DFT results

## SbIn₃S₆ [P2₁/m]
PET-OMAD-S (machine-learned potential) results
volume: 22.8 Å³/atom

## Mn₃Fe₄Pd₃Ni₄ [P4mm], Cu-for-Ni substitution (Cu_Ni) (site 4 of 4), x_Cu = 25%
PBEsol+DMFT results
largest lasting moment of a d shell in the paramagnet: 3.693 μB
largest instantaneous moment of a d shell: 3.815 μB